DFT results

formula  symmetry  theory  volume [Å³/atom]
cubic HfGe  F-43m  RPBE  29